{"compound": "W2Mo2STe7", "space_group": "Cm", "method": "rev-vdW-DF2", "hole mass (harmonic mean over directions) [m_e]": 3.206}
{"compound": "HgZnSTe", "space_group": "R3m", "method": "LDA", "volume [Å³ per atom]": 25.7}
{"compound": "TaNbN2", "space_group": "Pmmn", "method": "MACE-MPA-0 (machine-learned potential)", "volume [Å³ per atom]": 10.8}
{"compound": "Sr2ZrNbO6", "space_group": "P4/mmm", "system": "at 16 GPa", "method": "revPBE", "calculated band gap [eV]": 0.00}
{"compound": "sulvanite copper tantalum sulfide", "system": "on the lattice of Cu3TaSe4", "method": "r2SCAN+rVV10", "shear modulus (Hill average) [GPa]": 23.50, "Young's modulus (Hill average) [GPa]": 55.78, "elastic constant C11 [GPa]": 76.53, "elastic constant C12 [GPa]": 6.23, "elastic constant C44 [GPa]": 17.86}
{"compound": "W6ZnSiSe6", "space_group": "P-6", "system": "at 9 GPa", "method": "GFN1-xTB (tight binding)", "volume [Å³ per atom]": 17.1}
{"compound": "Y166 (YMn6Sn6)", "space_group": "P6/mmm", "system": "-1.2% uniaxial strain along [0001]", "method": "PW91", "net magnetic moment [μB per atom]": 0.99}
{"compound": "LiInSeTe", "space_group": "P3m1", "method": "MACE-MPA-0 (machine-learned potential)", "shear modulus (Hill average) [GPa]": 12.84, "Young's modulus (Hill average) [GPa]": 33.99, "elastic constant C11 [GPa]": 62.71, "elastic constant C12 [GPa]": 36.47, "elastic constant C13 [GPa]": 12.46, "elastic constant C33 [GPa]": 49.77}
{"compound": "Pb4SnSe3Te2", "space_group": "Cm", "method": "r2SCAN", "remark": "doubtful: it includes the strain energy of another functional's geometry", "formation energy [eV per atom]": -0.56}
{"compound": "TiTaAl2", "space_group": "P4/mmm", "method": "r2SCAN+rVV10", "density of states within about 0.2 eV of the Fermi level [states/eV per atom]": 0.565}
{"compound": "GeSi2O6", "space_group": "C2", "method": "RPBE", "mean electron effective mass [electron masses]": 0.60}
{"compound": "Mg3PbS4", "space_group": "Pm-3m", "system": "on the lattice of Mg3CdS4", "method": "PBE", "density of states within about 0.2 eV of the Fermi level [states/eV per atom]": 0.030}